DFT results

DFT (PBEsol) predicts that Cu3Sc3SeS5 (P31m, no. 157) (on the lattice of Cu3Al3SeS5) has a mean distance to the nearest neighbour of 2.259 Å and a mean distance from the Sc site to its 4 nearest neighbours of 2.411 Å.
r2SCAN meta-GGA predicts that ordered Sc0.5Al0.5N (P-4m2, no. 115) (-2% biaxial strain in the (001) plane) has an energy relative to the unstrained cell of 6.694 meV/atom and a mean in-plane stress, positive in tension of -4.345 GPa.
DFT (PBEsol) predicts that BaPbSe2 (R-3m) has a bulk modulus of 47 GPa.
PET-OMAD-S (machine-learned potential) predicts that Au2In3Sn (R3m, no. 160) has a bulk modulus of 68 GPa.
DFT (PBEsol) gives CoCu5 (P4/mmm, no. 123) (on the lattice of CoPt5) (remark: without LO-TO splitting) a highest zone-center phonon frequency of 147 cm-1.
DFT (PBEsol) predicts that La2Mn2O3Te2 (I4/mmm, no. 139) has a lowest optical phonon at the zone centre (negative if imaginary) of 57.03 cm⁻¹.
rSCAN gives V2TaSi2 (P4/mbm, no. 127) a formation energy of -0.52 eV/atom.
PET-OMat-S (machine-learned potential) gives ordered In0.2Ga0.6Al0.2P (Imm2, no. 44) a volume of 21.9 Å³/atom.